## decomposition of Al(C2H5)2(Cp)* into Al(C2H5)(Cp)* and C2H5* on Al/Rh-terminated RhAl(110)
harmonic transition-state theory on optB88-vdW//rev-vdW-DF2 results
remark: the same calculation in rev-vdW-DF2 missed its lab check on barriers; an adsorbate's ring lies on the surface, and has nearly left its metal
log10 k_fwd (s⁻¹) at 200 °C: 10.4
log10 k_fwd (s⁻¹) at 300 °C: 10.8
log10 k_fwd (s⁻¹) at 400 °C: 11.2
log10 of the site-normalized backward rate constant in s⁻¹ at unit coverages, 300 °C: 7.9

## ZrSiO4 (space group I41/amd), P on Si's site next to interstitial H, in its lowest form at each charge
HSE06 results
remark: it may have changed its form; not checked against measurements
hydrostatic strain-induced shift in formation energy for charge state q = -2 at ΔV/V = -1.5%, with E_F at the valence band maximum: 156 meV

## NH2/NH-terminated β-Si3N4(0001) (6.0 and 6.0 nm⁻², respectively), reaction N-H* + SnMe4 → N-SnMe3* + CH4 (first ligand exchange), cell area 1.50 nm²
HSE06-D3(BJ)//r2SCAN+rVV10 results
remark: not checked against measurements
reactant adsorption energy (negative if bound): -0.56 eV
energy of reaction ΔE_r (reactants and products both separated): -0.75 eV
E(adsorbed products before desorption) − E(separated reactants): -0.93 eV
energy of desorption of the volatile reaction product: 0.18 eV

## reaction Si2Cl6* → 2 SiCl3* on Si-terminated C54-TiSi2(111) precovered with 8.8 Si per nm², supercell area of 1.36 nm²
harmonic transition-state theory on optB88-vdW//rev-vdW-DF2 results
remark: the same calculation in rev-vdW-DF2 missed its lab check on clean surfaces' barriers; DFT didn't follow the whole path
log10 k_fwd (s⁻¹) at 200 °C: 1.9
log10 k_fwd (s⁻¹) at 300 °C: 3.8
log10 k_fwd (s⁻¹) at 400 °C: 5.2
log10 of the site-normalized backward rate constant in s⁻¹ at unit coverages, 300 °C: -4.9
log10 of the reactive sticking coefficient at 300 °C: -7.4